DFT results

At the r²SCAN level, tetragonal LaMg2AuSn (I4mm, No. 107) shows a unscreened plasma energy of free electrons of 3.50 eV, a least unscreened plasma energy over polarisations of 2.76 eV, a lowest plasmon of 11.19 eV, a plasmonic quality −ε1/ε2 at 633 nm of 0.40, a sunlight absorbed by an opaque piece of 43 % and a daylight through a 10 nm film of 27 %. According to r²SCAN, hexagonal HoGa3 (P6_3/mmc, No. 194) has a unscreened plasma energy of free electrons of 5.00 eV, a least unscreened plasma energy over polarisations of 4.64 eV, a lowest plasmon of 14.36 eV, a plasmonic quality −ε1/ε2 at 633 nm of 0.49, a sunlight absorbed by an opaque piece of 29 % and a daylight through a 10 nm film of 12 %.